Calculated properties

r2SCAN gives β-Ga2O3:Ti (C2/m, [Ti] = 6.3×10²⁰ cm⁻³, on 1.67% of Ga sites) (ordered array of neutral impurities, 6 nearest-neighbor O, pure host's r2SCAN lattice, spin-orbit coupling neglected) (remark: not checked against measurements; dopant states pin the Fermi level, so the carrier count is an estimate) a magnetic moment per dopant of 0.89 μB, a magnetic moment on Ti of 0.78 μB and a magnetic moment on Ti's neighbors of -0.03 μB. LAK ΔSCF on r2SCAN geometries gives the metal atom (of those within 4 Å) whose 1s level changes most at an O vacancy (charge +2) in a-InZnO (In:Zn = 1:1) (remark: not checked against measurements; a learned potential made the glass; some sites aren't minima in HSE06; some sites include a lasting rearrangement of the glass) a scatter (1σ) of the core-level In 3d binding-energy shift (over 15 sites where that is In) of 0.27 eV. r2SCAN gives an O atom (bonded to 1 In and 2 Ga; 2.56 Å from the defect) at an O vacancy (charge 0; the missing O was bonded to 2 In and 2 Ga; nearest metals Ga at 1.7 Å, In at 2.3 Å, Ga at 2.4 Å, In at 2.5 Å and Ga at 3.5 Å) in a-InGaO (In:Ga = 3:1) (remark: not checked against measurements; a learned potential made the glass; the structure isn't a minimum in HSE06; it may ionize in a larger cell; with the core hole its sign may differ) an initial-state O 1s binding-energy shift (relative to its element's mean in the defect-free film) of 0.51 eV and an initial-state O 1s binding-energy shift (relative to the same atom without the defect) of 0.36 eV. RPBE//r2SCAN+rVV10 predicts that the clean C(100)-(2×1) surface of diamond, with symmetric dimers, after uptake of 2.0 Cl atoms/nm² (1.01 nm² surface cell) (remark: r2SCAN+rVV10 missed its lab check on level shifts; r2SCAN+rVV10's magnetism here may be an artefact) has a shift of the vacuum level from the unmodified surface (against the potential deep in the slab) of 0.05 eV. a mean-field microkinetic model on optB88-vdW//rev-vdW-DF2 (worse than guessing on published processes) gives thermal ALD of Ni2Al3 on Al-terminated Ni2Al3(10-11) from Ni(EtCp)2, then AlI3, then H2 (doses: 10 Pa for 2 s then 100 Pa for 10 s then 100 Pa for 10 s, with 5 s purges) (remark: this model missed its lab check; the model has no sink for the precursor's carbon, so any that stays limits growth; no growth of Ni2Al3, with solid C favoured; that may be false, as this functional puts deposition too far uphill) a net Al growth per cycle (100 °C) of 0.0056 atoms/nm², a net Ni growth per cycle (100 °C) of 0.00 atoms/nm², a net Al growth per cycle (200 °C) of -0.0064 atoms/nm², a net Ni growth per cycle (200 °C) of 0.00 atoms/nm², a net Al growth per cycle (300 °C) of -0.0054 atoms/nm² and a net Ni growth per cycle (300 °C) of 0.00 atoms/nm². HISS gives Au on Si's site next to interstitial Si in diamond cubic Si (space group Fd-3m) (net spin 1 μB at charge 0 and 0 μB at charge -1, in a metastable form at charge -1) (remark: it has rearranged away from the named sites; one charge is never the lowest (negative U); such values missed their lab check) a vertical emission energy if radiative (hole capture at charge -1) of 1.41 eV. rev-vdW-DF2 predicts that subsurface interstitial S under the Si-terminated MnP-type RhSi(011) surface (axes b < a < c, 1.3 S atoms/nm², most stable site 2.15 to 4.3 Å deep) (remark: a whole plane shifted sideways, so it may depend on the slab's size) has a largest displacement of a host atom of 1.16 Å and a strain energy of the host lattice of 3.53 eV. DD-PBE0 on HSE06 geometries gives Al incorporated on the Ga sublattice neighboring Be incorporated on the Ga sublattice (Al_Ga–Be_Ga) in monoclinic gallium oxide (charge 0, spin 1/2, on the Ga site with 4 O at a mean 1.84 Å and the Ga site with 6 O at a mean 2.00 Å, about C1 symmetry, nucleus: Ga with 6 O at 1.92 to 2.08 Å, 2.08 Å from the atom with the most spin, the higher in isotropic coupling's size of 2 such) a quadrupole coupling eQVzz/h of ⁶⁹Ga of 19.5 MHz and a net spin on the atom (in its Voronoi cell) of -0.007 electrons. TASK predicts that an O monovacancy near the interface of Al2O3-capped, In-terminated InAs(001) (0.4 Å into the amorphous Al2O3 from interface 1, the upper cation-terminated (001) face of InAs against Al2O3) (remark: one site in one model; a metastable level in HSE06; includes a wider rearrangement of the stack; a lower structure may be missing; the same calculation in HSE06 missed its lab check) has a transition level above valence band of InAs (+2/+1) of 0.44 eV. r2SCAN predicts that an O atom (bonded to 2 In and 2 Zn; 2.53 Å from the defect) at an O vacancy with one H 2.4 Å away (charge -1; as H on metal; the missing O was bonded to 2 In and 2 Zn; the metals nearest to the vacant site are In at 1.8 Å, Zn at 2.2 Å, In at 2.4 Å, Zn at 2.4 Å and Zn at 3.5 Å) in a-InZnO (In:Zn = 1:2) (remark: not checked against measurements; a learned potential made the glass; it may ionize in a larger cell; metals trap two of the electrons, and in HSE06 such forms are almost never as stable as charge +1; without the cell's charged background, about 0.2 eV higher per unit of positive charge; with the core hole its sign may differ) has an initial-state O 1s binding-energy shift (relative to its element's mean in the defect-free film) of 0.11 eV and an initial-state O 1s binding-energy shift (relative to the same atom without the defect) of -0.06 eV. PBEsol gives cubic cobalt aluminide (space group Pm-3m) ((001)[100] shear loading, all other σij = 0) (remark: not checked against measurements) an engineering shear strain at the peak stress of 28 %. r2SCAN+rVV10 gives hydroxylated tetragonal SrTiO3(001) (SrO termination, reconstructed) with Sr-Sr bridging OH and lattice OH, after adsorbing 5.0 HCl per nm² (1.21 nm² surface cell) (remark: a rebuilt layer, which a real surface needn't reach) a shift of the vacuum level from the unmodified surface (against the potential deep in the slab) of 1.51 eV. TASK on r2SCAN geometries gives Ga-site-doped GaAs (F-43m) with 6.9×10²⁰ Ca atoms per cm³ (3.12% of that sublattice) (neutral dopants on a regular lattice, r2SCAN cell of the dopant-free crystal, SOC off) (remark: not checked against measurements) a spectral weight kept by the unfolded band (at the Fermi surface) of 69 %, a share of the band on Ca (at the Fermi surface) of 3.7 % and a share of the band on the replaced atom before doping (at the Fermi surface) of 0.8 %. r2SCAN+rVV10//rev-vdW-DF2 gives RuOF4* → RuOF3* + F* on Ru(0001) precovered with 13.8 Al/nm² (surface cell area 1.02 nm²) (remark: the same calculation in rev-vdW-DF2 missed its lab check on clean surfaces' barriers; further bonds break past the saddle) an energy of the transition state relative to the gas-phase reactant of -8.43 eV and an energy of the transition state less that on the clean surface, both relative to the gas of -3.34 eV. ωB97X-D3(BJ) predicts that the gas-phase formation of In(NH2)3 and HF from In(NH2)2F and NH3 by protonolysis has a In-N distance (new bond in the first product) of 2.02 Å, a In-N Mayer bond order (new bond in the first product) of 1.04, a Hirshfeld charge on the In in the first product of 0.70 e, a H-F distance (new bond in the second product) of 0.93 Å and a H-F Mayer bond order (new bond in the second product) of 0.97. r2SCAN predicts that an Zn atom inserted into amorphous La2Si2O7 (εF = Eg/2, referenced to the VBM) (remark: not checked against measurements; a learned potential made the glass) has a most stable charge state of 2 e.